In3GaN4 (Pm), neutral Ga vacancy, 32-atom cell by PBEsol+D3(BJ) → net spin moment of the cell 3 μB, largest spin moment on one atom 0.434 μB
Cs2PdCl4 (P4/mmm), neutral Cl-site vacancy, 28 atoms per supercell by PBE → net spin moment of the cell 1 μB, largest spin moment on one atom 0.611 μB
MgZn2Te3 (P3m1), neutral Zn-on-Te antisite (site 5 of 6), 36 atoms per supercell by r2SCAN (remark: doubtful: the moment doesn't fit the electron count, so bands are partly filled on this k-mesh) → net spin moment of the cell 1.556 μB, largest spin moment on one atom 0.171 μB
Cd5BeS3Se3 (P3m1), P substituting for S (site 1 of 3), 1 in 12 by LDA (remark: doubtful) → net spin moment of the cell 0.427 μB, largest spin moment on one atom 0.067 μB
Y2ScInN4 (I4/mmm), neutral Y-site vacancy, 32 atoms per supercell by PBE (remark: doubtful: the moment doesn't fit the electron count, so bands are partly filled on this k-mesh) → net spin moment of the cell 1.337 μB, largest spin moment on one atom 0.211 μB
MgNiO2 (R-3m), neutral H interstitial, 28-atom cell by r2SCAN → net spin moment of the cell 13 μB, largest spin moment on one atom 1.643 μB
Ga4Se3S (P3m1), Zn replacing Ga (site 1 of 4), 1-in-16 replacement by LDA (remark: doubtful: the moment doesn't fit the electron count, so bands are partly filled on this k-mesh) → net spin moment of the cell 0.551 μB, largest spin moment on one atom 0.052 μB
Ga2SeS, neutral Ga vacancy (next to 1 Ga and 3 S) in a sheet, 36-atom cell by PBEsol (remark: doubtful) → net spin moment of the cell 0.494 μB, largest spin moment on one atom 0.020 μB
BiSbTe3, neutral Te-on-Bi antisite in a sheet, 35 atoms per supercell by r2SCAN+D3(BJ) (remark: doubtful) → net spin moment of the cell 0.500 μB, largest spin moment on one atom 0.095 μB
K4ZnAs2 (R-3m), neutral As-on-Zn antisite, 28 atoms per supercell by r2SCAN → net spin moment of the cell 1 μB, largest spin moment on one atom 0.174 μB
Mg2SnSiN4 (I-4), Al substituting for Sn, 1 in 4 by PBE → net spin moment of the cell 0.935 μB, largest spin moment on one atom 0.058 μB
spinel ZnGa2O4 (Fd-3m), N replacing O, N doping level: 12.5% by PBE+D3(BJ) → net spin moment of the cell 1 μB, largest spin moment on one atom 0.222 μB
β-Ge3N4 (P63/m), neutral N vacancy (site 2 of 2), 28-atom cell by PBEsol (remark: doubtful) → net spin moment of the cell 0.485 μB, largest spin moment on one atom 0.040 μB
GaAl4P5 (Cm), neutral Al vacancy (site 3 of 4), 30-atom cell by LDA (remark: doubtful: the moment doesn't fit the electron count, so bands are partly filled on this k-mesh) → net spin moment of the cell 1.34 μB, largest spin moment on one atom 0.160 μB
ZrSnGeSiO8 (Pm), N replacing O (next to 2 Ge and 1 Sn), N doping level: 6.25% by r2SCAN → net spin moment of the cell 0.999 μB
MoSi2-type FeAl2 (I4/mmm), Ag substituting for Fe, 20% Ag by PBE (remark: doubtful: the moment doesn't fit the electron count, so bands are partly filled on this k-mesh) → net spin moment of the cell 2.434 μB, largest spin moment on one atom 0.743 μB
Hf2TiVO8 (P2/m), neutral Hf vacancy, 24-atom cell by PBE (remark: doubtful: the moment doesn't fit the electron count, so bands are partly filled on this k-mesh) → net spin moment of the cell 1.027 μB, largest spin moment on one atom 0.599 μB
CoAl2O4 (Fd-3m), neutral Al-on-Co antisite, 28 atoms per supercell by PBE (remark: doubtful: the moment doesn't fit the electron count, so bands are partly filled on this k-mesh) → net spin moment of the cell 2.774 μB, largest spin moment on one atom 2.358 μB
Mg2Zn3O5 (R3m), N replacing O (site 4 of 5), N doping level: 20% by PW91 (remark: doubtful) → net spin moment of the cell 0.000 μB, largest spin moment on one atom 0.000 μB
rock-salt PbTe (Fm-3m), neutral Pb vacancy, 32-atom cell by r2SCAN+rVV10 (remark: doubtful: the moment doesn't fit the electron count, so bands are partly filled on this k-mesh) → net spin moment of the cell 0.665 μB, largest spin moment on one atom 0.038 μB
WMoSe4 (Pmmn), neutral W-site vacancy, 24 atoms per supercell by rev-vdW-DF2 (remark: doubtful) → net spin moment of the cell 0.278 μB, largest spin moment on one atom 0.057 μB
D019 Ti3Ga (P63/mmc), neutral Ga vacancy, 24-atom cell by LDA (remark: doubtful) → net spin moment of the cell 0.000 μB, largest spin moment on one atom 0.001 μB
hexagonal Na3Sb (P63/mmc), neutral Na vacancy (11-fold site), 24-atom cell by LDA (remark: doubtful) → net spin moment of the cell 0.000 μB, largest spin moment on one atom 0.000 μB
Ge3Si3N8 (Pm), Al replacing Si (site 3 of 3), 1-in-6 replacement by revPBE+D3(BJ) (remark: doubtful: the moment doesn't fit the electron count, so bands are partly filled on this k-mesh) → net spin moment of the cell 0.551 μB, largest spin moment on one atom 0.232 μB
InScAl4N6 (P3m1), neutral N vacancy (site 5 of 6), 36-atom cell by PBEsol → net spin moment of the cell 1 μB, largest spin moment on one atom 0.153 μB
In3PAs2 (P3m1), neutral P-site vacancy, 24 atoms per supercell by PBE (remark: doubtful: the moment doesn't fit the electron count, so bands are partly filled on this k-mesh) → net spin moment of the cell 0.775 μB, largest spin moment on one atom 0.057 μB
La2Si2O7 (P21/m), N replacing O (site 4 of 5), 1-in-28 replacement by PBEsol → net spin moment of the cell 1 μB, largest spin moment on one atom 0.505 μB
HfZrSi2O8 (I-4m2), neutral Si-site vacancy (site 1 of 2), 36 atoms per supercell by revPBE → net spin moment of the cell 4 μB, largest spin moment on one atom 0.802 μB
spinel CdGa2O4 (Fd-3m), neutral Ga-site vacancy, 28 atoms per supercell by AM05 → net spin moment of the cell 3 μB, largest spin moment on one atom 0.411 μB
InSb-I, Hf replacing In, 1-in-16 replacement by PBEsol → net spin moment of the cell 0.925 μB, largest spin moment on one atom 0.337 μB
cubic CdTe (F-43m), Bi replacing Te, 1-in-16 replacement by r2SCAN → net spin moment of the cell 1 μB, largest spin moment on one atom 0.144 μB
ZnFe2O4 (I41/amd), neutral Fe-on-Zn antisite, 28 atoms per supercell by PBE (remark: doubtful: the moment doesn't fit the electron count, so bands are partly filled on this k-mesh) → net spin moment of the cell 5.101 μB, largest spin moment on one atom 3.815 μB